- B20 FeGe: AM05 heat of formation -0.2 eV/atom
- rock-salt BaSe (space group Fm-3m): AM05 heat of formation -2.0 eV/atom [experiment: formation enthalpy = -364 kJ/mol (cubic)]
- RhSn₂ (space group I4/mcm): r²SCAN+rVV10 heat of formation -0.4 eV/atom
- MnSiO₃ clinopyroxene: r2SCAN heat of formation -2.6 eV/atom [experiment: MnSiO3 (P-1): formation enthalpy = -302.5 kcal/mol (298 K)]
- KB₃O₅ (space group P2₁/c): PBE0 heat of formation -2.5 eV/atom [experiment: K2B6O10 (phase not stated): formation enthalpy = -1107.4 kcal/mol (polycrystal, 298 K, solution calorimetry)]
- α-BaZn₂As₂ (space group Pnma): HSE06 heat of formation -0.8 eV/atom
- Cr₂GeC MAX phase: revTPSS heat of formation -0.2 eV/atom
- CaZn₂ (space group Imma): B3LYP heat of formation -0.4 eV/atom [experiment: formation enthalpy = -22.5 kcal/mol (298 K)]